Ir(CH2CHCH2)3 adsorbed on the Ir (100) facet by detailed balance with unit sticking on r²SCAN+rVV10//rev-vdW-DF2 (remark: the same calculation in rev-vdW-DF2 missed its lab check on binding energies) → lg(k_des/s⁻¹) at T = 200 °C -5.6, lg(k_des/s⁻¹) at T = 300 °C -1.5, lg(k_des/s⁻¹) at T = 400 °C 1.4
iPr-dad adsorbed on Al-terminated NiAl(100), iPr-dad: 1,4-diisopropyl-1,4-diazabutadiene by detailed balance with unit sticking on optB88-vdW//rev-vdW-DF2 (remark: the same calculation in rev-vdW-DF2 missed its lab check on binding energies) → lg(k_des/s⁻¹) at T = 200 °C -26.1, lg(k_des/s⁻¹) at T = 300 °C -18.0, lg(k_des/s⁻¹) at T = 400 °C -12.4
AlH2Cp adsorbed on Al/Ru-terminated RuAl(110) by detailed balance with unit sticking on rev-vdW-DF2 (remark: this method missed its lab check on binding energies; an adsorbate's ring lies on the surface, and has nearly left its metal) → lg(k_des/s⁻¹) at T = 200 °C -27.0, lg(k_des/s⁻¹) at T = 300 °C -19.1, lg(k_des/s⁻¹) at T = 400 °C -13.5
CH3CHCHC(CH3)O adsorbed on Al/Cu-terminated η2-CuAl(001) (axes b < c < a) by detailed balance with unit sticking on optB88-vdW//rev-vdW-DF2 (remark: the same calculation in rev-vdW-DF2 missed its lab check on binding energies) → lg(k_des/s⁻¹) at T = 200 °C -12.2, lg(k_des/s⁻¹) at T = 300 °C -6.8, lg(k_des/s⁻¹) at T = 400 °C -3.0
CH3NC(CH3)NCH2 adsorbed on Al-terminated Ni2Al3(10-11) by detailed balance with unit sticking on r²SCAN+rVV10//rev-vdW-DF2 (remark: the same calculation in rev-vdW-DF2 missed its lab check on binding energies) → lg(k_des/s⁻¹) at T = 200 °C -25.9, lg(k_des/s⁻¹) at T = 300 °C -18.0, lg(k_des/s⁻¹) at T = 400 °C -12.5